Computed values

Q: What does r²SCAN+rVV10 give for the etch step H2O2(g) → H2O (near the surface, with no covalent bond to it) + O (on its neighbour Si and a further Si), with the surface's Si-Si parted (the first reaction of H2O2 near the Si-Si back bond of (*Si)2(*SiH)SiH) on Si(100)-(2×1), with one H on each dimer atom (1.18 nm² cell)?
A: The O–O distance at the saddle point, bond broken by the reaction is 1.73 angstrom and the lower bound for the TS imaginary mode (magnitude) is 408 cm-1.